freestanding (110)-oriented Hf0.5Zr0.5O2 thin film 8 cation layers thick, cut from the ferroelectric orthorhombic Pca2_1 phase, polar along c, Hf and Zr ordered in alternate layers, after adsorption of 2 H2O on each face of the 37 Å² cell
functional: r2SCAN+rVV10
remark: not checked against measurements; sensitive to the arrangement of H
deviation of the cation interplanar spacing d_7,8 from its bulk value (planes indexed from the higher-vacuum-level surface): 0.3 %

slab model of the antipolar orthorhombic Pbca ZrO2 (011) surface (free-standing, 8 cation layers), planes indexed using lattice constants 10.1, 5.3, 5.1 Å, after adsorption of 3 H2O on each face of the 74 Å² cell
functional: r2SCAN+rVV10
remark: not checked against measurements; sensitive to the arrangement of H
deviation of the cation interplanar spacing d_7,8 from its bulk value (planes indexed from the higher-vacuum-level surface): -4.1 %

(110)-cut slab of B1-GaN (Fm-3m) with 16 cationic layers and vacuum on both sides, clean surface
functional: r2SCAN+rVV10
remark: this method missed its lab check
surface relaxation of the metal-layer spacing d_7,8 compared with the bulk crystal (first layer outermost, mean of both surfaces): 1.2 %
surface relaxation of the metal-layer spacing d_8,9 compared with the bulk crystal (first layer outermost, mean of both surfaces): -1.2 %

freestanding (011)-oriented HfO2 thin film 8 cation layers thick, cut from the ferroelectric orthorhombic Pca2_1 phase, polar axis ∥ c, double-sided H2O adsorption at 3 per 37 Å² per face
functional: r2SCAN+rVV10
remark: not checked against measurements
relaxation of the metal-layer spacing d_7,8 compared with the bulk crystal (first layer on the positive side of the polarization): 1.9 %